Calculated properties

Within r²SCAN+U, a neutral missing barium atom (VBa) in Fe-langasite Ba3Fe3NbSi2O14 (Ba-rich limit) is found to have a change in total magnetic moment of -2 μB. Within r²SCAN with HSE06 band edges, a missing fluorine atom (VF) in monoclinic SrYF5 (space group C2/c) (at (0.24, 0.46, 0.6), Wyckoff 8f, defect E_form minimized over allowed chemical potentials) (remark: further charges may be stable) is found to have a ΔEf(q = +1) with the Fermi energy at the VBM of -6.52 eV, a ΔEf(q = 0) with the Fermi energy at the VBM of 0.88 eV and a ΔEf(q = -1) with the Fermi energy at the VBM of 9.16 eV. Within r2SCAN, a neutral In vacancy in PtIn2 (space group Fm-3m) (In-rich) is found to have an E_form of 1.96 eV. O on Bi's site in SrMg2Bi2 (space group P-3m1) was studied in r²SCAN+rVV10 with HSE06 band edges, where its zero-phonon transition energy for hole capture by the q = 0 defect equals 0.62 eV, its structural relaxation energy after a defect of charge 0 captures a hole equals 0.27 eV, its average vibrational quantum for hole capture by a center of charge 0 equals 32 meV, its S (Huang–Rhys, lower bound) for h⁺ capture at q = 0 equals 8.7, its ΔEb (classical, nonradiative hole capture, q = 0) equals 0.11 eV and its free-to-bound emission peak (radiative hole capture, initial q = 0) equals 0.35 eV. Within r²SCAN+rVV10, a random alloy of As2Te1.111Se1.889 (space group C2/m) is found to have a V/N of 26.4 A^3/atom. Within HSE06, a missing lanthanum atom (VLa) in tetragonal La2Pd2O5 (space group P42/m) is found to have a trap level Et − Ev (2-/3-) of 1.02 eV and a trap depth Ec − Et (2-/3-) of 1.86 eV. Hydrogen in an interstitial position (H_i) in monoclinic Pb3GeO5 (space group P21) (under the most favorable growth conditions for the defect) was studied in r²SCAN with HSE06 band edges, where its energy of defect formation with the Fermi level at the gap centre equals 0.48 eV. Within r²SCAN+rVV10, the (0 0 1) surface plane of orthorhombic Rb2PdSe2 (space group Immm) (terminated by Rb over PdSe2) is found to have a surface energy per unit area of 0.50 J m⁻². Within r²SCAN+rVV10 with HSE06 band edges, aluminum incorporated on the zinc sublattice (AlZn) in orthorhombic ZnMoTeO6 (space group P21212) (remark: further charges may be stable) is found to have an emission bandwidth at 300 K for hole capture by a center of charge 0 of 0.66 eV. Within r²SCAN+rVV10 with HSE06 band edges, hydrogen in an interstitial position (H_i) in monoclinic CuAsO4 (space group C2/m) is found to have an unpaired electron number in the q = +1 state of 0.00 and an unpaired electron number in the q = 0 state of 1. Within r2SCAN, the (100) surface of Ba2Mg3In5 (space group P-4m2) (ending in BaMgIn3 over BaMg2In2) is found to have a work function of 3.53 eV. Zr migration by the interstitial mechanism in Si3N4 (β-phase, charge +2, unpaired electrons: 2) was studied in CCSD(T) embedded in RPA+ (remark: The program warned of embedding_open_shell_cut; this method missed its lab check), where its E_mig for diffusion along [0 0 1] equals 0.75 eV. Within HSE06, a missing lead atom (VPb) in monoclinic Pb2Ti3O8 (space group C2/m) is found to have a trap level Et − Ev (3+/2+) of 0.04 eV, a trap depth Ec − Et (3+/2+) of 2.78 eV, a trap level Et − Ev (2+/2-) of 0.30 eV and a trap depth Ec − Et (2+/2-) of 2.52 eV. Carbon incorporated on the oxygen sublattice (CO) in monoclinic tin(II) monofluorophosphate (space group P21/c) (4e Wyckoff site, (x, y, z) = (0.31, 0.19, 0.54)) was studied in HSE06, where its trap level Et − Ev (2+/+) equals 0.36 eV, its trap depth Ec − Et (2+/+) equals 4.09 eV, its trap level Et − Ev (-/2-) equals 2.64 eV and its trap depth Ec − Et (-/2-) equals 1.82 eV. A missing silver atom (VAg) in monoclinic AgCuO2 (space group C2/m) was studied in r²SCAN with HSE06 band edges, where its trap level Et − Ev (0/-) equals 0.10 eV and its trap depth Ec − Et (0/-) equals 0.79 eV. Within r2SCAN, a neutral missing sulfur atom (VS) in orthorhombic calcium thioaluminate (space group Fddd) (Wyckoff site 32h, x = 0.0, y = 0.34, z = 0.5, sulfur-rich growth) is found to have a formation energy of the unrelaxed defect of 4.52 eV and a change in total magnetic moment of 0.0 μB.